First-principles data

We ran DD-PBE0 on HSE06 geometries on a Ti_Si center in 4H-SiC [P6₃mc] (4H polytype, charge -1, spin 1/2, on the quasi-cubic site of Si, about C1 symmetry, nucleus: Si with 4 C at 1.84 to 1.90 Å, 3.18 Å from the atom with the most spin, the lower in isotropic coupling's size of 2 such) (remark: not fully relaxed; sensitive to the k-mesh) and found that its spin-up minus spin-down electron count in the atom's Voronoi cell is 0.011 electrons.
When Al on Si's site in NiSi [Pnma] (rich limits set by the pure elements or spontaneous vacancies, ignoring other compounds) is calculated with RPBE on r2SCAN geometries (remark: not checked against measurements), the solution energy of Al under Ni-rich conditions, relative to bulk Al is -1.11 eV and the solution energy of Al under Si-rich conditions, relative to bulk Al is -0.18 eV.
We ran r²SCAN on an O atom (bonded to 1 In and 2 Ga at 1.85 to 2.20 Å) in amorphous phase of In-Ga-Zn-O with 5:1:3 cation stoichiometry (quenched, defect-free, sample ID 2) (remark: such values missed their lab check; a learned potential made the glass) and found that its ¹⁷O quadrupole coupling constant (C_Q) is 4.87 MHz and its quadrupolar asymmetry is 0.20.
We ran r2SCAN+rVV10 on initially bare NiAl(110), after adsorbing 26.0 O per nm² (0.92 nm² cell) (remark: a rebuilt layer, which a real surface needn't reach) and found that its average Bader charge, before surface modification, on surface Ni atoms that receive 1 added O is -1.78 e, its final-state mean Bader charge of surface nickel bonded to 1 added O is -0.04 e, its mean interatomic distance, prior to modification, along the Ni–Al back bonds that stay intact, for surface Ni binding 1 added O is 2.458 Å and its final mean length of surviving Ni–Al back bonds at surface Ni coordinated by 1 added O is 2.538 Å.
We ran HSE06 on r2SCAN geometries on a Ga atom (bonded to 4 O; 3.86 Å from the defect) at interstitial H (charge -1; as a hydroxyl; nearest metals Ga at 2.4 Å, Zn at 2.5 Å, Zn at 2.5 Å, In at 2.6 Å and In at 3.1 Å) in low-density amorphous InGaZnO₄ (5.24 g/cm³) (remark: such values missed their lab check; a learned potential made the glass; metals trap two of the electrons, and in HSE06 such forms are almost never as stable as charge +1; includes a lasting rearrangement of the glass) and found that its ⁷¹Ga quadrupolar coupling constant C_Q is 15.7 MHz.
When NiCp2 adsorbed on hydroxylated monoclinic ZrO2(-111), with 4.5 bridging OH per nm² (adsorbed without dissociation, 0.75/nm²) is calculated with ωB97M-V//r2SCAN+rVV10 (remark: not checked against measurements), the adsorption energy (negative if bound) is -0.96 eV.
When SiH₂Cl₂ on hydroxylated wz-ZnO(0001) with 5.6 nm⁻² bridging OH (adsorbed without dissociation, 0.92/nm²) is calculated with RPBE-D3//r2SCAN+rVV10 (remark: not checked against measurements; the slab has an unscreened polarization field; at best metastable, as a reacted form is lower in r2SCAN+rVV10; a bond of the surface opens), the adsorption energy (negative if bound) is -1.57 eV.
When the band of the antisymmetric Si-H stretch of SiH3 bonded to Si (one mode per cell) at the reacting site after the step Si2H6(g) → Si2H5* + H* (at an adatom and the nearest rest atom (bare Si and bare Si)) on clean Si(111)-2×2 with adatoms (cell covering 1.5 square nanometres) is calculated with rev-vdW-DF2 (remark: the product may have lower forms), the vibrational frequency in the harmonic approximation is 2143 1/cm.